Computed values

SrZn$_{2}$Sb$_{2}$ (space group P-3m1, No. 164), (11-20)-oriented surface, t$_{film}$ = 4.5 Å
functional: r²SCAN
ionization potential: 4.39 eV